Computed values

- Ni1 P1 Rh1 (P-62m), r2SCAN-relaxed structure: LAK ballistic conductance per unit area across the (0001) plane 0.394 ×10¹⁵ S/m², ballistic conductance per unit area across the (10-10) plane 0.400 ×10¹⁵ S/m², ballistic conductance per unit area across the (11-20) plane 0.402 ×10¹⁵ S/m², ballistic conductance per unit area across the (10-11) plane 0.396 ×10¹⁵ S/m²
- antifluorite diiridium phosphide, r2SCAN-relaxed structure: LAK (remark: the lattice has imaginary phonons at 295 K in one or more functionals) ballistic conductance per unit area across the (001) plane 0.794 ×10¹⁵ S/m², ballistic conductance per unit area across the (110) plane 0.823 ×10¹⁵ S/m², ballistic conductance per unit area across the (111) plane 0.844 ×10¹⁵ S/m²
- Ga1 Ni1 Y1 (Pnma), r2SCAN-optimized geometry with lattice parameters b < a < c: DFT-PBEsol ballistic conductance per unit area across the (001) plane 0.375 ×10¹⁵ S/m², ballistic conductance per unit area across the (100) plane 0.478 ×10¹⁵ S/m², ballistic conductance per unit area across the (010) plane 0.534 ×10¹⁵ S/m², ballistic conductance per unit area across the (110) plane 0.535 ×10¹⁵ S/m², ballistic conductance per unit area across the (101) plane 0.446 ×10¹⁵ S/m², ballistic conductance per unit area across the (011) plane 0.502 ×10¹⁵ S/m²
- Cu2 La1 (P6/mmm), r2SCAN-relaxed structure: LAK ballistic conductance per unit area across the (0001) plane 0.504 ×10¹⁵ S/m², ballistic conductance per unit area across the (10-10) plane 0.686 ×10¹⁵ S/m², ballistic conductance per unit area across the (11-20) plane 0.710 ×10¹⁵ S/m², ballistic conductance per unit area across the (10-11) plane 0.642 ×10¹⁵ S/m²
- silver monoxide (AgO) (P4_2/mmc), r2SCAN-relaxed structure: r2SCAN with spin–orbit coupling ballistic conductance per unit area across the (001) plane 0.507 ×10¹⁵ S/m², ballistic conductance per unit area across the (100) plane 0.342 ×10¹⁵ S/m², ballistic conductance per unit area across the (110) plane 0.355 ×10¹⁵ S/m², ballistic conductance per unit area across the (101) plane 0.420 ×10¹⁵ S/m², ballistic conductance per unit area across the (111) plane 0.401 ×10¹⁵ S/m²
- anti-post-perovskite V3PN, r2SCAN-relaxed structure, a < c < b: DFT-r2SCAN ballistic conductance per unit area across the (001) plane 0.704 ×10¹⁵ S/m², ballistic conductance per unit area across the (100) plane 0.717 ×10¹⁵ S/m², ballistic conductance per unit area across the (010) plane 0.511 ×10¹⁵ S/m², ballistic conductance per unit area across the (110) plane 0.695 ×10¹⁵ S/m², ballistic conductance per unit area across the (101) plane 0.724 ×10¹⁵ S/m², ballistic conductance per unit area across the (011) plane 0.645 ×10¹⁵ S/m²
- Hf1 Rh1 Si1 (Pnma), r2SCAN-optimized geometry with lattice parameters b < a < c: r2SCAN with spin–orbit coupling ballistic conductance per unit area across the (001) plane 0.447 ×10¹⁵ S/m², ballistic conductance per unit area across the (100) plane 0.372 ×10¹⁵ S/m², ballistic conductance per unit area across the (010) plane 0.444 ×10¹⁵ S/m², ballistic conductance per unit area across the (110) plane 0.426 ×10¹⁵ S/m², ballistic conductance per unit area across the (101) plane 0.430 ×10¹⁵ S/m², ballistic conductance per unit area across the (011) plane 0.463 ×10¹⁵ S/m²
- LiPt7 (Fm-3m), r2SCAN structure: DFT-r2SCAN ballistic conductance per unit area across the (001) plane 1.39 ×10¹⁵ S/m², ballistic conductance per unit area across the (110) plane 1.39 ×10¹⁵ S/m², ballistic conductance per unit area across the (111) plane 1.31 ×10¹⁵ S/m²